Calculations on LaHfSbO6 (space group P312) with AM05 (remark: doubtful) yield a hole eff. mass (directional harmonic avg.) of 3.531 m_e. With rev-vdW-DF2, we obtain for K2PbSeTe (space group #11) a hole eff. mass (directional harmonic avg.) of 0.666 m_e. Calculations on Li2Al2Se3Te (space group #5) with r2SCAN+D3(BJ)-ATM (remark: doubtful) yield a hole eff. mass (directional harmonic avg.) of 0.618 m_e. With MS-B86bl, we obtain for RbOsF6 (space group #166) (remark: doubtful) a hole eff. mass (directional harmonic avg.) of 9.226 m_e. With BLYP, we obtain for Ag4SSe (space group #99) (remark: doubtful: it relaxed to a cell whose proportions differ from the given one's by over 8%) a hole eff. mass (directional harmonic avg.) of 0.648 m_e, an elastic constant C11 of 32.11 GPa, an elastic constant C12 of 8.61 GPa, an elastic constant C13 of 0.23 GPa and an elastic constant C33 of 0.72 GPa. Calculations on Cu2ZnHfSe4 (space group I-42m) with r2SCAN+SOC (remark: doubtful) yield a hole eff. mass (directional harmonic avg.) of 1.979 m_e. Calculations on Cd3Hg2Zn2S7 (space group R3m) with PBEsol yield a hole eff. mass (directional harmonic avg.) of 0.215 m_e, a shear modulus (VRH average) of 19.49 GPa, a Hill Young's modulus EH of 53.09 GPa, an elastic constant C11 of 92.06 GPa and an elastic constant C12 of 48.15 GPa. With HSE06, we obtain for Cs2AgTaSe4 (space group #70) a hole eff. mass (directional harmonic avg.) of 1.362 m_e and a highest zone-center phonon frequency of the computed cell of 285.6 cm-1. Calculations on Rb2K2BeAs2 (space group #166) with SCAN (remark: doubtful) yield a hole eff. mass (directional harmonic avg.) of 1.886 m_e. With PBEsol, we obtain for Ti4Ir3RhSb4 (space group #215) a hole eff. mass (directional harmonic avg.) of 0.611 m_e, a shear modulus (VRH average) of 66.43 GPa, a Hill Young's modulus EH of 176.2 GPa, a highest zone-center phonon frequency of the computed cell of 280.9 cm-1, a formation energy referenced to the F-43m phases of TiRhSb and TiIrSb of -0.033 meV atom⁻¹ and a Poisson's ratio from the Hill-averaged bulk and shear moduli of 0.326. Calculations on Ga2AlPAs2 (space group #119) with r2SCAN yield a hole eff. mass (directional harmonic avg.) of 0.205 m_e. Calculations on Ga4PAs2Sb (space group P-4m2) with LDA yield a hole eff. mass (directional harmonic avg.) of 0.075 m_e, a shear modulus (VRH average) of 42.44 GPa, a Hill Young's modulus EH of 106.9 GPa, an elastic constant C11 of 139.6 GPa and an elastic constant C12 of 28.99 GPa.